First-principles data

With ωB97M-V//ωB97X-D3(BJ), we obtain for gaseous SiS2 (name: silicon disulfide) a S-centred 3p character of the orbital holding the additional electron in the structurally relaxed anion of 48 %, a Si-centred 3p character of the orbital holding the additional electron in the structurally relaxed anion of 22 %, a Si-centred 3s character of the orbital holding the additional electron in the structurally relaxed anion of 21 %, a proportion of the additional electron's orbital in the relaxed negative ion not described by the free atoms' occupied shells of 8 % and a r_rms (added-electron orbital, anion at its optimized geometry) of 2.1 Å.
Calculations on gaseous Si(SH)4 (name: tetrakis(sulfanyl)silane) with ωB97M-V//ωB97X-D3(BJ) yield a S-centred 3p character of the orbital holding the additional electron in the structurally relaxed anion of 45 %, a Si-centred 3s character of the orbital holding the additional electron in the structurally relaxed anion of 25 %, a Si-centred 3p character of the orbital holding the additional electron in the structurally relaxed anion of 24 %, a proportion of the additional electron's orbital in the relaxed negative ion not described by the free atoms' occupied shells of 6 % and a r_rms (added-electron orbital, anion at its optimized geometry) of 2.4 Å.
With ωB97M-V//ωB97X-D3(BJ), we obtain for gaseous SCl3 (name: sulfur trichloride) a S-centred 3p character of the orbital holding the additional electron in the structurally relaxed anion of 60 %, a Cl-centred 3p character of the orbital holding the additional electron in the structurally relaxed anion of 40 % and a r_rms (added-electron orbital, anion at its optimized geometry) of 1.9 Å.
Calculations on gaseous Se(SMe)2 (name: bis(methanethiolato)selenium) with ωB97M-V//ωB97X-D3(BJ) yield a S-centred 3p character of the orbital holding the additional electron in the structurally relaxed anion of 49 %, a Se-centred 4p character of the orbital holding the additional electron in the structurally relaxed anion of 41 %, a Se-centred 4s character of the orbital holding the additional electron in the structurally relaxed anion of 4 % and a r_rms (added-electron orbital, anion at its optimized geometry) of 2.3 Å.